Within r²SCAN+rVV10, the ligand transfer F* + Zn(C2H5)2 → C2H5* + ZnF(C2H5), which hands C2H5 to a top Zn atom (originally bonded to 4 F and 1 O) on fluorinated wurtzite ZnO(10-10), with 11.9 F per nm² (1.34 nm² cell) (remark: this method missed its lab check on barriers; its electronic state is in doubt; other bonds change too; the saddle may be that of another motion; the surface is metastable, as it has a lower form) is found to have an activation barrier relative to the adsorbed state of 0.21 eV and an overall barrier including desorption (largest rise from any state to a later one) of 1.06 eV. Within HSE06-D3(BJ)//r²SCAN+rVV10 with a ωB97M-V cluster correction, the reaction N-H* + MoCl5 → N-MoCl4* + HCl (first ligand exchange) on β-Si3N4(0001) with 6.0 NH2 and 6.0 NH per nm² (1.50 nm² cell) (remark: r2SCAN+rVV10 missed its lab check on barriers; a lower path may exist) is found to have an activation barrier relative to the adsorbed state of 0.22 eV, an ETS relative to separated reactants of -1.23 eV and an activation energy of the reverse reaction starting from an intermediate of 0.47 eV. The reaction P (adatom) + Si (top layer) → P (top layer) + Si (adatom) (an adatom's exchange into the top layer) on clean Si(001)-(2×1) (lateral cell area of 2.36 nm²) was studied in RPBE//r²SCAN+rVV10 (remark: not checked against measurements; a bare dimer is flat rather than buckled in some state; a lower path may exist; a structure isn't fully relaxed; its electronic state is in doubt; the path was followed in a higher electronic state), where its Ea equals 1.82 eV and its reverse activation energy equals 1.28 eV. Within RPBE//r²SCAN+rVV10, the reaction H* + H* → H2(g) (recombinative desorption; both atoms leave one Ge atom) with both atoms from the first of two neighbouring top atoms that aren't dimerised (GeH-H and GeH-H) on H-covered Ge(001)-2×1, strained by +1.5% in its plane (2.64 nm² cell) (remark: r2SCAN+rVV10 missed its lab check on barriers) is found to have an Ea of 1.56 eV and a barrier for the back reaction of the adsorbed products of 0.78 eV.